| compound | symmetry | system | expt. | method | remark | result |
|---|---|---|---|---|---|---|
| cubic InZnRhIr | P-43m | - | - | LDA | doubtful | mean density of states in a window of roughly ±0.4 eV centred on EF 0.377 states/eV per atom |
| D019 Ir₃W | - | - | - | LDA | - | mean density of states in a window of roughly ±0.4 eV centred on EF 0.564 states/eV per atom |
| orthorhombic SnAuPd₄As₂ | Immm | - | - | HSE | - | E_form -0.41 eV atom⁻¹ |
| orthorhombic perovskite MgTiO3 | Pnma | - | - | HSE | - | electron effective mass m* 0.92 mₑ |
| orthorhombic Al₂Cu₅V | Pmmm | neutral Va_{Al} center (site 2 of 2), 32-atom cell | - | HSE | - | mean density of states in a window of roughly ±0.4 eV centred on EF 0.221 states/eV per atom; total spin magnetic moment of the cell 0.001 μB; largest atomic spin magnetic moment 2.393 μB |
| tetragonal AlPd₃La₂Si₄ | P-4m2 | neutral Hᵢ center, 40-atom cell, from the pure elements | - | r²SCAN | - | formation enthalpy 0.55 eV |
| trigonal PtPdSb₂ | P-3m1 | Sn_{Sb} center, 1 in 18 | - | GGA-PBEsol | - | mean density of states in a window of roughly ±0.4 eV centred on EF 0.503 states/eV per atom |
| monoclinic Sc₂Se₃ | C2/m | Cl_{Se} center (site 1 of 2), 1 in 18 | undoped Sc2Se3 (Fddd): band gap = 2.13 eV | GGA-PBEsol | - | theoretical largest Eg near the Fermi energy 0.450 eV; theoretical E_gap (HOMO-LUMO) 0.000 eV |